Calculated properties

| crystal | symmetry | system | theory | remark | bulk modulus [GPa] |
|---|---|---|---|---|---|
| FeTaO4 | F222 | - | MACE-MPA-0 (machine-learned potential) | - | 167 |
| Cd2HgTe3 | P3m1 | - | r2SCAN | - | 40 |
| TiMoS4 | P-6m2 | - | GFN1-xTB (tight binding) | doubtful: it relaxed to a cell whose proportions differ from the given one's by over 8% | 54 |
| CdHgS2 | P3m1 | on the lattice of CdHgSe2 | Stillinger-Weber (force field) | - | 46 |